With r²SCAN+rVV10 with HSE06 band edges, we obtain for P6/mmm ScB2(11-20) on Pbcm TlF(100) (remark: this method failed a lab check: a barrier's change between two metals on one substrate) an electron Schottky barrier of 0.476 eV and a hole Schottky barrier of 3.02 eV.
With r²SCAN+rVV10 with HSE06 band edges, we obtain for a trigonal TiSe2 (0001) contact on monoclinic BaBiO3 (001) (remark: this method failed a lab check: a barrier's change between two metals on one substrate) an electron Schottky barrier of 0.140 eV and a hole Schottky barrier of 0.448 eV.